{"formula": "VNO2F6", "sg": "Cmmm", "case": "at 1 GPa", "xc": "rVV10", "volume [Å³/atom]": 12}
{"formula": "IrRh2Ga3", "sg": "P4/mmm", "xc": "MS1", "volume [Å³/atom]": 13}
{"formula": "Al5InSb6", "sg": "C222, #21", "xc": "DD-RSH-CAM", "theoretical lowest direct bandgap [eV]": 1.775}
{"formula": "MgNiZn", "sg": "Imma", "xc": "PET-OMat-S (machine-learned potential)", "G_VRH [GPa]": 47.96, "Hill-averaged Young's modulus [GPa]": 122.8, "polycrystalline Poisson's ratio ν (Hill average)": 0.280, "aggregate compressional wave velocity VP [km/s]": 5.283, "S-wave velocity of the polycrystalline material [km/s]": 2.920, "θD from the mean sound velocity [K]": 396.3}
{"formula": "Ca2NI", "sg": "P63/mmc, #194", "case": "under 1.5 GPa pressure", "xc": "SevenNet-0 (machine-learned potential)", "volume [Å³/atom]": 23}
{"formula": "Si4GePt3", "sg": "R3, #146", "xc": "rMS-RPBEl", "volume [Å³/atom]": 17}
{"formula": "Al3N2Sb", "sg": "P3m1, #156", "case": "using the Al3N2As cell parameters", "xc": "DFT-PBEsol", "remark": "without LO-TO splitting", "highest phonon wavenumber at q = 0 (without LO–TO splitting) [cm⁻¹]": 750}
{"formula": "Ag2Tl2Rb3CsTe4", "sg": "Pm, #6", "xc": "PET-OMat-S (machine-learned potential)", "remark": "without LO-TO splitting", "highest phonon wavenumber at q = 0 (without LO–TO splitting) [cm⁻¹]": 133}
{"formula": "CdBe3Se2Te2", "sg": "C2, #5", "xc": "SevenNet-0 (machine-learned potential)", "ΔHf [eV per atom]": -0.5}
{"formula": "W2VB2", "sg": "P4/mbm, #127", "xc": "DFT-HSE06", "volume [Å³/atom]": 11}
{"formula": "Cd5Se3Te2", "sg": "R3m, #160", "case": "[0001] axis strained uniaxially by -1.5%", "xc": "DFT-r2SCAN", "remark": "without LO-TO splitting", "highest phonon wavenumber at q = 0 (without LO–TO splitting) [cm⁻¹]": 195}
{"formula": "ferroelectric lithium metatantalate", "sg": "R3c, #161", "case": "[0001] axis strained uniaxially by +3%", "xc": "MS1", "remark": "doubtful: the cell may not be fully relaxed", "theoretical lowest direct bandgap [eV]": 4.233, "measured": "unstrained LiTaO3 (R3c): smallest direct gap 4.9 eV (298 K)"}